{"compound": "CaSeTe3Zn3", "space_group": "R3m, rhombohedral", "system": "biaxially strained by -0.8% in the (0001) plane", "method": "DFT (LDA)", "energy relative to the unstrained cell [meV/atom]": 1.051, "mean in-plane stress, positive in tension [GPa]": -0.738}
{"compound": "Co2HfSi2", "space_group": "I4/mmm, tetragonal", "system": "biaxially strained by +3% in the (100) plane", "method": "DFT (r2SCAN)", "electron-phonon coupling constant λ": 0.239, "electrons' mean free path at 300 K [nm]": 9.730}
{"compound": "NiCu2In", "space_group": "P4/mmm", "system": "on the lattice of NiCu2Al", "method": "DFT (LDA)", "magnetic moment [μB per atom]": 0.00}
{"compound": "CoDySi", "space_group": "P4/nmm, tetragonal", "method": "DFT (PBEsol)", "formation energy [eV per atom]": -0.80}
{"compound": "Au3Cu5", "space_group": "Cmmm, orthorhombic", "system": "biaxially strained by +2.4% in the (001) plane", "method": "MACE-MPA-0 (machine-learned potential)", "remark": "without LO-TO splitting", "highest zone-center phonon [cm⁻¹]": 187}
{"compound": "Ba2Cd3Ge4Mg", "space_group": "C222, orthorhombic", "method": "DFT (r2SCAN)", "remark": "doubtful", "density of states within about 0.2 eV of the Fermi level [states/eV per atom]": 0.277}
{"compound": "GeNb2O8Sr", "space_group": "C2/m, monoclinic", "system": "biaxially strained by -1% in the (001) plane", "method": "DFT (LDA)", "calculated band gap [eV]": 3.90}
{"compound": "Al2In2PSb3", "space_group": "P-4m2, tetragonal", "method": "DFT (LDA)", "electron effective mass [electron masses]": 0.05}